With MACE-MPA-0 (machine-learned potential), we obtain for Al₂In₄As₃Sb₃ [P3m1] a C44 of 17.44 GPa, a Poisson's ratio (Voigt–Reuss–Hill average) of 0.313, a theoretical Vickers hardness (Hv, empirical model) of 3.075 GPa, a polycrystalline P-wave velocity of 3.885 km/s, a speed of sound (shear waves, polycrystal) of 2.027 km/s and a Debye temperature from elastic constants of 215.4 K.